SnNpKCl₆ (#163), 237Np Mössbauer spectrum by DFT-r2SCAN → Np Mössbauer shift δ (w.r.t. NpAl₂) 30 mm/s
Ac3NpN4 (Pmn21), 237Np Mössbauer spectrum by DFT-r2SCAN → Np Mössbauer shift δ (w.r.t. NpAl₂) -10 mm/s
NpRb₅F₉ (#36), 237Np Mössbauer spectrum by DFT-r2SCAN → Np Mössbauer shift δ (w.r.t. NpAl₂) -6 mm/s
NpAc₃Rb₃Se₈ (#166), 237Np Mössbauer spectrum by r2SCAN+rVV10 → Np Mössbauer shift δ (w.r.t. NpAl₂) 1 mm/s